{"formula": "Mn_Rh at the Σ3 (112)[1-10] STGB in CsCl-type RhAl", "case": "most compressed Rh substitutional site, solute coverage 1/0.87 nm⁻²", "xc": "r2SCAN", "remark": "not checked against measurements", "solute segregation energy, referenced to a substitutional site in bulk RhAl (negative values favour segregation) [eV]": 0.12}